When MgZrNi$_{2}$Sb$_{2}$ [I$\bar{4}$2d] is calculated with r2SCAN, the n-type DOS effective mass is 1.8 m_0, the effective density of states for electrons at room temperature is 6e+19 per cm³, the E$_{CB2}$ − E$_{CB1}$ is 0.00 eV, the hole effective mass m$_{p}$* is 0.44 m_0, the effective hole mass for density of states calculations is 0.40 m_0 and the hole effective density of states (Nv) at room temperature is 6.4e+18 per cm³.

We ran r²SCAN+rVV10 on C$_{26}$H$_{22}$CuN$_{8}$O$_{12}$ [P$\bar{1}$] and found that its n-type DOS effective mass is 14 m_0, its effective density of states for electrons at room temperature is 1.3e+21 per cm³, its CB1–CB2 separation within the CBM spin channel is 1.13 eV, its separation between the spin-up and spin-down conduction band minima is 1.13 eV, its hole effective mass m$_{p}$* is 30 m_0 and its effective hole mass for density of states calculations is 8.0 m_0.

We ran r²SCAN+U on Sr$_{3}$LaFe$_{2}$Ta$_{2}$O$_{12}$ [P1] and found that its n-type DOS effective mass is 5.2 m_0, its effective density of states for electrons at room temperature is 3e+20 per cm³, its CB1–CB2 separation within the CBM spin channel is 0.05 eV, its hole effective mass m$_{p}$* is 18 m_0, its effective hole mass for density of states calculations is 12 m_0 and its hole effective density of states (Nv) at room temperature is 1e+21 per cm³.

When CH4N4O2 [Fdd2] is calculated with r²SCAN+rVV10, the n-type DOS effective mass is 7.8 m_0, the effective density of states for electrons at room temperature is 5.4e+20 per cm³, the E$_{CB2}$ − E$_{CB1}$ is 0.00 eV, the hole effective mass m$_{p}$* is 4.8 m_0, the effective hole mass for density of states calculations is 5.3 m_0 and the hole effective density of states (Nv) at room temperature is 3e+20 per cm³.

When ordered W$_{0.5}$Mo$_{0.5}$SeS [P$\bar{3}$m1] is calculated with r²SCAN+rVV10, the n-type DOS effective mass is 1.5 m_0, the effective density of states for electrons at room temperature is 4.8e+19 per cm³, the E$_{CB2}$ − E$_{CB1}$ is 0.00 eV, the hole effective mass m$_{p}$* is 0.89 m_0, the effective hole mass for density of states calculations is 0.83 m_0 and the hole effective density of states (Nv) at room temperature is 1.9e+19 per cm³.

We ran r²SCAN+rVV10 on CsLiPaSe3 [Cmcm] and found that its n-type DOS effective mass is 12 m_0, its effective density of states for electrons at room temperature is 1e+21 per cm³, its CB1–CB2 separation within the CBM spin channel is 0.00 eV, its effective hole mass for density of states calculations is 27 m_0, its hole effective density of states (Nv) at room temperature is 3.5e+21 per cm³ and its splitting between the top valence band and the next same-spin band is 0.00 eV.

We ran r²SCAN+rVV10 on Tl$_{2}$PbHgCl$_{6}$ [R3] and found that its n-type DOS effective mass is 0.98 m_0, its effective density of states for electrons at room temperature is 2.4e+19 per cm³, its E$_{CB2}$ − E$_{CB1}$ is 2.10 eV, its hole effective mass m$_{p}$* is 0.82 m_0, its effective hole mass for density of states calculations is 2.2 m_0 and its hole effective density of states (Nv) at room temperature is 8.1e+19 per cm³.

When SrBi2TiO6 [R3] is calculated with r2SCAN, the n-type DOS effective mass is 6.3 m_0, the effective density of states for electrons at room temperature is 3.9e+20 per cm³, the E$_{CB2}$ − E$_{CB1}$ is 0.09 eV, the hole effective mass m$_{p}$* is 4.6 m_0, the effective hole mass for density of states calculations is 13 m_0 and the hole effective density of states (Nv) at room temperature is 1.1e+21 per cm³.

We ran r2SCAN on Ra$_{2}$YbAmO$_{6}$ [Fm$\bar{3}$m] and found that its n-type DOS effective mass is 3.6 m_0, its effective density of states for electrons at room temperature is 1.7e+20 per cm³, its CB1–CB2 separation within the CBM spin channel is 0.05 eV, its separation between the spin-up and spin-down conduction band minima is 0.98 eV, its hole effective mass m$_{p}$* is 5.6 m_0 and its effective hole mass for density of states calculations is 5.4 m_0.

When Rb$_{2}$NpI$_{2}$Br$_{4}$ [C2/m] is calculated with r²SCAN+rVV10, the n-type DOS effective mass is 16 m_0, the effective density of states for electrons at room temperature is 1.6e+21 per cm³, the CB1–CB2 separation within the CBM spin channel is 0.00 eV, the hole effective mass m$_{p}$* is 2.5 m_0, the effective hole mass for density of states calculations is 3.5 m_0 and the hole effective density of states (Nv) at room temperature is 1.7e+20 per cm³.

We ran r²SCAN+rVV10 on Li$_{2}$PbThBr$_{8}$ [P$\bar{1}$] and found that its n-type DOS effective mass is 6.3 m_0, its effective density of states for electrons at room temperature is 4e+20 per cm³, its E$_{CB2}$ − E$_{CB1}$ is 0.05 eV, its hole effective mass m$_{p}$* is 2.0 m_0, its effective hole mass for density of states calculations is 2.3 m_0 and its hole effective density of states (Nv) at room temperature is 8.5e+19 per cm³.

We ran r2SCAN on Sr$_{6}$ScAl(BO$_{3}$)$_{6}$ [R$\bar{3}$] and found that its n-type DOS effective mass is 25 m_0, its effective density of states for electrons at room temperature is 3.2e+21 per cm³, its E$_{CB2}$ − E$_{CB1}$ is 0.00 eV, its hole effective mass m$_{p}$* is 17 m_0, its effective hole mass for density of states calculations is 20 m_0 and its hole effective density of states (Nv) at room temperature is 2.2e+21 per cm³.